formula	space group	system	functional	remark	effective density of states at 300 K [×10¹⁹ per cm³]	modelled Seebeck coefficient at 1e18 per cm3 at 300 K [μV/K]	modelled highest power factor at 300 K [μW/(cm K²)]	electronic permittivity	static permittivity	highest phonon energy [meV]
InAl2N3	Cmc21	holes	PBEsol on HSE06 bands+SOC	Along at least one direction, the mobility isn't converged	7.5	590	16	4.80	9.5	105
hexagonal lanthanum sesquioxide	-	hole-type charge carriers	PBEsol on HSE06 bands+SOC	Along at least one direction, the mobility isn't converged; At their thermal speed the carriers would travel less than 0.5 nm between collisions, so transport in bands, which the calculation assumes, doesn't hold	69	730	9.6	4.20	28.4	70
indium(II) sulfide	Pnnm, orthorhombic	hole-type charge carriers	PBEsol on HSE06 bands	The mobility isn't shown to be converged with the carriers' mesh of wavevectors	2.7	450	8.7	7.70	14.0	40